r²SCAN+rVV10 run on half-Heusler MgLiP in F-43m, (110) surface finished: ionization energy = 4.84 eV
r²SCAN run on tetragonal GaMg2AgS4 in I-42m, (102) surface finished: ionization energy = 5.87 eV
r²SCAN run on Al2SnSe in I-42d, (110) surface finished: ionization energy = 4.88 eV
r²SCAN+rVV10 run on orthorhombic PdMg2O4 in Cmmm, (201) surface finished: ionization energy = 5.78 eV
r²SCAN+rVV10 run on orthorhombic InGeP in Pmn2_1, (010) surface finished: ionization energy = 5.00 eV
r²SCAN run on cubic SnK2H6 in Fm-3m, (311) surface finished: ionization energy = 4.65 eV
r²SCAN run on wurtz-stannite CdAg2GeS4, (010) surface finished: ionization energy = 5.70 eV
r²SCAN+rVV10 run on NdBN2 in P21, (100) surface (remark: 4f levels left out) finished: ionization energy = 5.26 eV
r²SCAN+rVV10 run on monoclinic NOB2F7 in P2_1, (10-1) surface finished: ionization energy = 10.11 eV
r²SCAN run on rhombohedral IrLa6O12 in R-3, (0001) surface finished: ionization energy = 5.05 eV
r²SCAN run on LaLuO3 in Pnma, (100) surface finished: ionization energy = 5.46 eV
r²SCAN run on Na2Li2B2O5 in Cmcm, (110) surface finished: ionization energy = 4.18 eV
r²SCAN run on Cs4MgBi2 in P21/c, (011) surface finished: ionization energy = 2.08 eV
r²SCAN run on cubic FeLiRb2F6 in Fm-3m, (111) surface finished: ionization energy = 5.64 eV
r²SCAN run on Ga2SiS in I-42d, (110) surface finished: ionization energy = 5.34 eV
r²SCAN run on triclinic potassium orthostannate in P-1, (011) surface finished: ionization energy = 3.54 eV